Simulation summary

Sc2Cu6Ge (C2/m) (at 9 GPa) was studied in DFT-r2SCAN, where its longest distance from Sc to its first shell of neighbours equals 3.324 Å and its change in volume equals -6.149 %.
Within DFT-r2SCAN, LaP4ScY2 (Imma) ((001) biaxial strain, ε = -0.75%) is found to have a longest distance from Sc to its first shell of neighbours of 2.853 Å and a strain normal to the (001) plane of 0.444 %.
Al3Ga2N4P2Sc (Cm) ((001) biaxial strain, ε = +1%) was studied in DFT-HSE06, where its longest distance from Sc to its first shell of neighbours equals 2.133 Å and its strain normal to the (001) plane equals -0.674 %.
S4Sc3 (C2/m) ((010) biaxial strain, ε = -0.75%) was studied in DFT-r2SCAN, where its longest distance from Sc to its first shell of neighbours equals 2.618 Å and its strain normal to the (010) plane equals 0.355 %.
Within DFT-HSE06, Sc2Te3 (Fddd) (at 0.5 GPa) is found to have a longest distance from Sc to its first shell of neighbours of 2.941 Å and a change in volume of -1.269 %.